Calculated properties

At the r2SCAN meta-GGA level, Zn2GeSiN4 (P21) shows a mean on site force constant (Zn) of 165 N/m, a mean on site force constant (Ge) of 468 N/m, a mean on site force constant (Si) of 531 N/m and a mean on site force constant (N) of 345 N/m. According to r2SCAN meta-GGA, tetragonal double perovskite barium yttrium tantalate has a mean on site force constant (Ba) of 90 N/m, a mean on site force constant (Y) of 259 N/m, a mean on site force constant (Ta) of 463 N/m and a mean on site force constant (O) of 167 N/m. At the r2SCAN meta-GGA level, Ca3P3N7 (P2/c, #13) shows a mean on site force constant (Ca) of 95 N/m, a mean on site force constant (P) of 784 N/m and a mean on site force constant (N) of 385 N/m. According to r2SCAN meta-GGA, GaAl(PO4)2 (C2, #5) has a mean on site force constant (Ga) of 401 N/m, a mean on site force constant (Al) of 475 N/m, a mean on site force constant (P) of 1072 N/m and a mean on site force constant (O) of 400 N/m. According to r2SCAN meta-GGA, SrGaSbO (P63mc, #186) has a mean on site force constant (Sr) of 83 N/m, a mean on site force constant (Ga) of 184 N/m, a mean on site force constant (Sb) of 128 N/m and a mean on site force constant (O) of 137 N/m. According to r2SCAN meta-GGA, Rb2USi4O12 (P-1) has a mean on site force constant (Rb) of 27 N/m, a mean on site force constant (U) of 758 N/m, a mean on site force constant (Si) of 766 N/m and a mean on site force constant (O) of 332 N/m. According to r2SCAN meta-GGA, Li4Sm3Ge4 (Immm, #71) has a mean on site force constant (Li) of 60 N/m, a mean on site force constant (Sm) of 98 N/m and a mean on site force constant (Ge) of 94 N/m. According to r2SCAN meta-GGA, NaCuSe (P4/nmm) has a mean on site force constant (Na) of 38 N/m, a mean on site force constant (Cu) of 31 N/m and a mean on site force constant (Se) of 89 N/m. At the r2SCAN+U level, sarcopside-type nickel phosphate shows a mean on site force constant (Ni) of 192 N/m, a mean on site force constant (P) of 981 N/m and a mean on site force constant (O) of 343 N/m. At the r2SCAN meta-GGA level, CaSO4 (P6222) shows a mean on site force constant (Ca) of 114 N/m, a mean on site force constant (S) of 1271 N/m and a mean on site force constant (O) of 370 N/m. At the r2SCAN+U level, ZnIn2CrO6 (P1, #1) shows a mean on site force constant (Zn) of 142 N/m, a mean on site force constant (In) of 261 N/m, a mean on site force constant (Cr) of 388 N/m and a mean on site force constant (O) of 199 N/m. According to r2SCAN+rVV10, Mg2Ga2Te2S3 (P-3m1, #164) has a mean on site force constant (Mg) of 66 N/m, a mean on site force constant (Ga) of 170 N/m, a mean on site force constant (Te) of 129 N/m and a mean on site force constant (S) of 112 N/m.